Calculated properties

PBE run on HfTi3O8 in Pm, No. 6, +1% biaxial strain in the (001) plane finished: theoretical smallest direct gap = 3.084 eV
mBJ run on LiBiO3 in R-3c, No. 167, on the lattice of LiNbO3 finished: theoretical smallest direct gap = 2.052 eV; vs lab value: unstrained LiBiO3 (Pccn): optical gap 1.63 eV (diffuse reflectance)